Ca2TaPt3Si4 (P-4m2, no. 115), neutral Si vacancy (site 1 of 3), 40-atom simulation cell
functional: TM
density of states within about 0.4 eV of the Fermi level: 0.432 states/eV per atom

Mg3AgIn12 (P4/mmm, no. 123), neutral In vacancy (site 1 of 5), 32-atom simulation cell
functional: HSE06
density of states within about 0.4 eV of the Fermi level: 0.391 states/eV per atom